{"formula": "TaNbRuPt", "sg": "Pmmm", "xc": "r2SCAN", "average Ta Bader charge [e]": 1.16, "average Nb Bader charge [e]": 1.10, "average Ru Bader charge [e]": -0.75, "average Pt Bader charge [e]": -1.52}
{"formula": "La2MgZn4In3", "sg": "P-4m2", "xc": "r2SCAN", "average La Bader charge [e]": 1.45, "average Mg Bader charge [e]": 1.40, "average Zn Bader charge [e]": -0.65, "average In Bader charge [e]": -0.56}